Calculated properties

Compound	Space group	System	Method	Remark	Result
cubic Cd1 F6 Ni1 Rb2	Fm3̄m	-	DFT-r2SCAN	not the ground state	a-axis length 8.463 Å
trigonal Ba3 Bi2 O9 Sc1	P3̄m1	germanium-for-bismuth substitution, 1/4 substitution	DFT-r2SCAN	-	a-axis length 5.901 Å; unit cell dimension c 7.257 Å; ⟨d⟩ from the doped site to its 6 NNs 1.961 Å; relative change in volume per atom -5.205 %